With r²SCAN+rVV10, we obtain for hexagonal barium gallium carbide Ba7Ga6C36 (No. 189) a net spin moment of 0.00 μ_B/atom.

Calculations on a neutral I vacancy in Ca3BiI3 (Pm-3m) (I-rich) with r²SCAN+rVV10 yield a ΔEf of 3.75 eV.

Calculations on the point defect V_Ba^0 in monoclinic barium bismuth oxide Ba3BiO5 (No. 5) (Ba-rich) with r²SCAN+rVV10 yield a ΔEf of 5.84 eV.

Calculations on X1-lutetium monosilicate with r²SCAN+rVV10 yield an average surface energy of the equilibrium crystal shape of 1.23 J/m^2, a Wulff area ratio A_{hkl}/A_total for the dominant form of 32 %, a flatness of the Wulff construction of 1.13, an elongation of the equilibrium crystal shape of 1.52, a Wulff crystal sphericity of 0.86 and an E_form (5 nm NP) of -3.533 eV/atom.